Crystal & Symmetry & Functional & Remark & Result \\
\hline
IrB & Cmcm & r2SCAN & - & Ir-5d N(E_F) per eV per Ir atom 0.13; B-2p N(E_F) per eV per B atom 0.052 \\
CP₂Ti₄ & #55 & r2SCAN & - & K_0 158 GPa \\
GeNiSc & #62 & r2SCAN & - & Im ε_inter at ħω = 3 eV 13; Im ε_inter at ħω = 5 eV 9.4 \\
Ca₂F₈Rh & #12 & r2SCAN & - & μ_Rh 0.55 μB \\
In₃Mg₃Y₂ & #47 & r2SCAN & - & free-carrier plasma frequency 4.35 eV; √⟨v_F²⟩ 6.52 ×10⁵ m/s; ρ_0λ product 18.0 ×10⁻¹⁶ Ω m²; lowest Drude plasma frequency 4.22 eV; ω_p,max 4.46 eV; best-axis ρλ 17.0 ×10⁻¹⁶ Ω m² \\
GePt₅Y & #123 & r2SCAN & metallic, and in good metals electrons carry most of the heat & B/G ratio 2.71; P-wave velocity V_P 4.25 km s⁻¹; speed of sound (transverse waves) 2.11 km s⁻¹; average elastic wave velocity v_m 2.37 km s⁻¹; Debye temperature 275 K; minimum lattice thermal conductivity 0.72 W/(m·K) \\
Ag₂CeRb₂Te₄ & #12 & HSE06 & - & calculated min. direct gap 1.01 eV; calculated SOC-corrected band gap 0.61 eV; calculated minimum direct band gap with spin-orbit coupling 0.86 eV \\
Mo₆PdTe₆ & #5 & r2SCAN+rVV10 & - & mean atomic volume 24.7 Å³ per atom \\
Zr2Ni2Pd2InAl & P-4m2 & r2SCAN & - & Im ε_inter at ħω = 3 eV 11; Im ε_inter at ħω = 5 eV 8.8 \\
RuScTi₂ & #71 & r2SCAN & - & mean Sc Bader volume 11.3 Å^3; mean Ti Bader volume 15.2 Å^3; mean Ru Bader volume 27.2 Å^3 \\
C₁₂H₁₄O₂ & #2 & r2SCAN+rVV10 & - & effective mass of electrons (7° from the normal to the a–c plane) 2.8 m₀; electron effective mass at 4° from the a axis 8.1 m₀; conduction-band effective mass at 5° from the normal to the (001) plane 14 m₀ \\
ordered Hf₀.₅Ti₂.₅In₂ & #123 & r2SCAN & - & principal EFG component V_zz at the Hf site -19.6 ×10²¹ V/m²; asymmetry parameter of the electric field gradient at Hf 0.00; Hf NQCC (absolute value) 1598 MHz; highest NQR transition frequency for Hf 342 MHz \\